- NiSi (space group Pnma), H trapped at a vacancy of Ni, H next to 1 Ni and 1 Si, including the vacancy's formation, H taken from H2 gas, removed Ni referred to the pure element: r2SCAN+rVV10 on rescaled r2SCAN geometries (remark: not checked against measurements) solution energy E_sol excluding zero-point energy 2.76 eV, solution energy with zero-point vibrational energy (ZPVE) evaluated at the r2SCAN level 2.81 eV
- an extra Na atom in borophosphosilicate glass with three B and two P to 14 Si, charge +1, Fermi level at mid-gap, mean over cells' lowest sites: r2SCAN+rVV10 on r2SCAN geometries (remark: not checked against measurements; the glass is a bond-switching model) heat of solution relative to bulk Na -2.52 eV, E_sol (ref. free Na atom) -3.65 eV
- W (space group #229), C interstitial (C_i), most stable site, C next to 6 W, C taken from CH4 with release of H2: DFT (r2SCAN) (remark: this method missed its lab check on heats of solution) solution energy E_sol excluding zero-point energy 3.37 eV, ZPE-corrected solution energy 2.83 eV
- interstitial In in a-Si:H with 10 at.% H, charge +2, Fermi level at mid-gap, mean over cells' lowest sites: DFT (r2SCAN) (remark: not checked against measurements; a learned potential made the glass; charge or spin leaves the guest in some cells; the glass settled further in some cells) heat of solution relative to bulk In 1.07 eV, E_sol (ref. free In atom) -1.33 eV
- Ti5Si3 (space group #193), Cu on the Ti site (CuTi), the lowest of the inequivalent sites: RPBE on r2SCAN geometries (remark: not checked against measurements) dissolution energy of Cu with elemental bulk Cu and Ti as reference states 1.61 eV
- interstitial Al in amorphous HfO2, charge +1, Fermi level at mid-gap, mean over cells' lowest sites: PBEsol on r2SCAN geometries (remark: not checked against measurements; a learned potential made the glass; charge or spin leaves the guest in some cells; the glass settled further in some cells) heat of solution relative to bulk Al -0.95 eV, E_sol (ref. free Al atom) -4.76 eV
- amorphous SiOCN with 11% H (modelled as Si40O40N18C10H14), one Ar atom, at one cell's lowest site, centred 2.87 Å from the nearest atom of the undisturbed glass, closest contact Ar to H 2.86 Å: r2SCAN on r2SCAN+rVV10 geometries (remark: not checked against measurements; the glass is a bond-switching model) binding energy of the dissolved species in the host (free gas as zero, negative if bound) -0.05 eV
- RuAl (space group #221), P at a vacancy trap on the Ru sublattice, P next to 7 Ru and 4 Al, one Al atom moved from its own site to a site of Ru, including the vacancy's formation, P taken from P2 gas, removed Ru referred to the pure element: PBEsol on rescaled r2SCAN geometries (remark: not checked against measurements) solution energy E_sol excluding zero-point energy -1.47 eV, solution energy with zero-point vibrational energy (ZPVE) evaluated at the r2SCAN level -1.45 eV
- SiO2 (amorphous, low density), one Cl2 molecule, at one cell's lowest site, centred 3.24 Å from the nearest atom of the undisturbed glass, closest contact Cl to O 3.18 Å: r2SCAN on r2SCAN+rVV10 geometries (remark: not checked against measurements; the glass is a bond-switching model) binding energy of the dissolved species in the host (free gas as zero, negative if bound) -0.15 eV
- Ni3Si (space group #221), C at a vacancy trap on the Ni sublattice, C next to 5 Ni, including the vacancy's formation, C taken from diamond, removed Ni referred to the pure element: PBEsol on rescaled r2SCAN geometries (remark: not checked against measurements) solution energy E_sol excluding zero-point energy 2.62 eV
- hydrogenated amorphous silicon carbonitride (a-SiCN:H, 21 at.% H, Si46N32C26H28 cell), one Kr atom, at one cell's lowest site, centred 1.69 Å from the nearest atom of the undisturbed glass, closest contact Kr to H 2.55 Å: r2SCAN on r2SCAN+rVV10 geometries (remark: not checked against measurements; the glass is a bond-switching model; bonds of the glass change; counted from a lower form of the glass) binding energy of the dissolved species in the host (free gas as zero, negative if bound) 0.04 eV
- hydrogenated amorphous carbon (a-C:H) with 36% H (modelled as C96H54), one H2 molecule, at one cell's lowest site, centred 2.41 Å from the nearest atom of the undisturbed glass, closest contact H to H 2.23 Å: PBE0-D3(BJ) on r2SCAN+rVV10 geometries (remark: not checked against measurements; the glass is a bond-switching model) binding energy of the dissolved species in the host (free gas as zero, negative if bound) -0.12 eV
- Ti2N (space group #136), Co on the Ti site (CoTi), rich limits set by the pure elements or spontaneous vacancies, ignoring other compounds: optB86b-vdW on r2SCAN geometries (remark: not checked against measurements) solution energy of Co under Ti-rich conditions, relative to bulk Co 2.37 eV, solution energy of Co under N-rich conditions, relative to bulk Co 0.19 eV
- H-free amorphous silicon oxycarbide with 9 at.% C (Si42C10O64 model), one Cl2 molecule, at one cell's lowest site, centred 3.26 Å from the nearest atom of the undisturbed glass, closest contact Cl to O 3.04 Å: r2SCAN on r2SCAN+rVV10 geometries (remark: not checked against measurements; the glass is a bond-switching model; for the intact gas, which may also react with the glass) binding energy of the dissolved species in the host (free gas as zero, negative if bound) -0.23 eV
- Cu interstitial in hydrogenated amorphous silicon carbonitride (a-SiCN:H, 21 at.% H), charge +2, Fermi level at mid-gap, mean over cells' lowest sites: DD-PBE0 on r2SCAN geometries (remark: not checked against measurements; the glass is a bond-switching model; the guest binds to a flaw of the glass in some cells; an electronic state is unsure; the glass settled further in some cells) E_sol (ref. free Cu atom) -0.16 eV
- TiN (space group Fm-3m), F trapped at a vacancy of N, F next to 6 Ti and 12 N, including the vacancy's formation, F taken from F2 gas, removed N referred to the pure element: PBEsol on rescaled r2SCAN geometries (remark: not checked against measurements) solution energy E_sol excluding zero-point energy -0.13 eV, solution energy with zero-point vibrational energy (ZPVE) evaluated at the r2SCAN level -0.11 eV
- Cu (space group #225), Cl interstitial (Cl_i), most stable site, Cl next to 6 Cu, Cl taken from HCl with release of H2: PBEsol on rescaled r2SCAN geometries (remark: not checked against measurements; the small cell strains the interstitial, raising its energy) solution energy E_sol excluding zero-point energy 5.02 eV, solution energy with zero-point vibrational energy (ZPVE) evaluated at the r2SCAN level 5.02 eV
- SiN:H (amorphous, H content 20 at.%, model Si44N62H26), one CH4 molecule, at one cell's lowest site, centred 1.91 Å from the nearest atom of the undisturbed glass, closest contact H to H 1.91 Å: rev-vdW-DF2 on r2SCAN+rVV10 geometries (remark: not checked against measurements; the glass is a bond-switching model) binding energy of the dissolved species in the host (free gas as zero, negative if bound) 0.64 eV
- interstitial Mo in amorphous SiO2, charge +2, Fermi level at mid-gap, mean over cells' lowest sites: r2SCAN+rVV10 on r2SCAN geometries (remark: not checked against measurements; a learned potential made the glass) heat of solution relative to bulk Mo 4.95 eV, E_sol (ref. free Mo atom) -1.03 eV
- IrO2 (space group #136), Ru interstitial (Ru_i): RPBE on r2SCAN geometries (remark: not checked against measurements) heat of solution of Ru from bulk ruthenium 4.76 eV
- Mo (space group #229), P interstitial (P_i), most stable site, P next to 6 Mo, P taken from P2 gas: RPBE on rescaled r2SCAN geometries (remark: not checked against measurements) solution energy E_sol excluding zero-point energy 3.00 eV, solution energy with zero-point vibrational energy (ZPVE) evaluated at the r2SCAN level 3.06 eV
- interstitial Sr in amorphous SiO2, charge +1, Fermi level at mid-gap, mean over cells' lowest sites: r2SCAN+rVV10 on r2SCAN geometries (remark: not checked against measurements; a learned potential made the glass; charge or spin leaves the guest in some cells) heat of solution relative to bulk Sr -1.43 eV, E_sol (ref. free Sr atom) -3.41 eV
- one Sr interstitial in FSG (SiOF) with 7% F, charge 0, mean over cells' lowest sites: DFT (r2SCAN) (remark: not checked against measurements; the glass is a bond-switching model) heat of solution relative to bulk Sr -0.61 eV, E_sol (ref. free Sr atom) -2.44 eV
- HfN (space group Fm-3m), Pt on N's site: DFT (r2SCAN) (remark: not checked against measurements) heat of solution of platinum (references: bulk Pt, N2) 6.16 eV
- interstitial Al in amorphous Si4O5N2, charge +1, Fermi level at mid-gap, mean over cells' lowest sites: r2SCAN+rVV10 on r2SCAN geometries (remark: not checked against measurements; a learned potential made the glass) heat of solution relative to bulk Al -0.14 eV, E_sol (ref. free Al atom) -3.88 eV
- IrAl (space group Pm-3m), interstitial O, most stable site, O next to 2 Al and 2 Ir, O taken from H2O with release of H2: DFT (r2SCAN) (remark: not checked against measurements; the real crystal is probably full of vacancies, unlike this ideal one) solution energy E_sol excluding zero-point energy 3.56 eV, ZPE-corrected solution energy 3.36 eV
- MoN (space group #62), Ti interstitial (Ti_i): optB86b-vdW on r2SCAN geometries (remark: not checked against measurements; the perfect host can distort, which makes this less sure) heat of solution of Ti from bulk titanium 5.38 eV
- an extra Ca atom in amorphous Al2O3, charge +2, Fermi level at mid-gap, mean over cells' lowest sites: r2SCAN+rVV10 on r2SCAN geometries (remark: not checked against measurements; a learned potential made the glass; the glass settled further in some cells) heat of solution relative to bulk Ca -3.49 eV, E_sol (ref. free Ca atom) -5.72 eV
- interstitial Rh in amorphous HfO2, charge +3, Fermi level at mid-gap, mean over cells' lowest sites: DD-PBE0 on r2SCAN geometries (remark: not checked against measurements; a learned potential made the glass; the glass settled further in some cells) E_sol (ref. free Rh atom) -1.86 eV
- an extra Co atom in hydrogenated amorphous silicon nitride (SiN:H) with 20% H, charge +3, Fermi level at mid-gap, mean over cells' lowest sites: HSE06 on r2SCAN geometries (remark: not checked against measurements; the glass is a bond-switching model; charge or spin leaves the guest in some cells; an electronic state is unsure) E_sol (ref. free Co atom) 1.38 eV
- Si4O5N2 (amorphous), one HF molecule, at one cell's lowest site, centred 2.57 Å from the nearest atom of the undisturbed glass, closest contact H to O 1.63 Å: PBE0-D3(BJ) on r2SCAN+rVV10 geometries (remark: not checked against measurements; a learned potential made the glass; for the intact gas, which may also react with the glass) binding energy of the dissolved species in the host (free gas as zero, negative if bound) -0.47 eV
- TaC (space group #225), Pt on the C site (PtC), rich limits set by the pure elements or spontaneous vacancies, ignoring other compounds: DFT (r2SCAN) (remark: not checked against measurements) solution energy of Pt under Ta-rich conditions, relative to bulk Pt 3.48 eV, solution energy of Pt under C-rich conditions, relative to bulk Pt 4.12 eV